{"formula": "BaTiO3 (barium titanium oxide)", "sg": "C2221", "case": "N_{O}, site 8c at 0.25 0.08 0.08, in the growth that favours it most", "xc": "r2SCAN with HSE06 band edges", "remark": "further charges may be stable", "defect formation enthalpy with the Fermi energy at midgap [eV]": 1.75}
{"formula": "Ba2CaWO6 (barium calcium tungsten oxide)", "sg": "I4/m", "case": "V_{O}, site 4e at 0 0 0.27", "xc": "r2SCAN with HSE06 band edges", "remark": "further charges may be stable", "PL FWHM (300 K, hole capture, initial charge +1) [eV]": 0.67}
{"formula": "Cd2SeS", "sg": "P3m1", "case": "interstitial H", "xc": "hybrid DFT (HSE06)", "donor level (+/0) above Ev [eV]": 1.71, "donor level (+/0) below Ec [eV]": 0.02}
{"formula": "zavaritskite (BiOF)", "sg": "P4/nmm", "case": "(001) surface, ending in F over Bi", "xc": "DFT (r2SCAN)", "Δz of surface F (positive away from the slab center) [Å]": -0.02}
{"formula": "KSi2P3", "sg": "C2/c", "case": "As_{Si}, site 8f at 0.22 0.44 0.63", "xc": "DD-RSH-CAM", "donor level (+/0) above Ev [eV]": 1.60, "donor level (+/0) below Ec [eV]": 0.30}
{"formula": "Ga7Se10", "sg": "R32", "case": "Cl_{Se}, site 9d at 0.59 0 0", "xc": "hybrid DFT (HSE06)", "remark": "further charges may be stable", "transition level (+/−) above Ev [eV]": 1.81, "transition level (+/−) below Ec [eV]": 0.75}
{"formula": "hexagonal lanthanum(III) oxide", "sg": "P-3m1", "case": "V_{La}-V_{O}", "xc": "PBE0", "remark": "v_La–v_O(-5) may not be converged", "metastable transition level (4−/5−) above Ev [eV]": 5.69}
{"formula": "MgFe2O4 (magnesium ferrite)", "sg": "Cmcm", "case": "(130) surface plane, terminated by O over Mg, from the bulk band edges", "xc": "hybrid DFT (HSE06)", "valence band maximum below the vacuum level [eV]": 6.02}
{"formula": "(10-11) MgBa2B6O12 surface", "sg": "R-3", "case": "terminated by O over O and 2 B", "xc": "DFT (r2SCAN)", "E_surf [J m⁻²]": 0.64}
{"formula": "MnTaSe4", "sg": "C2/m", "xc": "r2SCAN+rVV10", "exfoliation energy normalised by in-plane area [meV Å⁻²]": 21.9, "energy of exfoliation [meV/atom]": 81, "monolayer density of states at the Fermi level [per eV per atom]": 0.32, "work function of the layer [eV]": 5.30, "single-layer total magnetization [μB per formula unit]": 3.87}
{"formula": "InLiK2As2", "sg": "Cmce", "case": "substitutional vanadium on the lithium site", "xc": "hybrid DFT (HSE06)", "double donor level (2+/+) above Ev [eV]": 0.35, "double donor level (2+/+) below Ec [eV]": 1.07, "donor level (+/0) above Ev [eV]": 1.37, "donor level (+/0) below Ec [eV]": 0.04}
{"formula": "(20-1) TiCsBr3 surface", "sg": "C2/m", "case": "terminated by a half layer of Br over CsBr, from the bulk band edges", "xc": "r2SCAN+U+rVV10", "electron affinity (EA) [eV]": 2.79}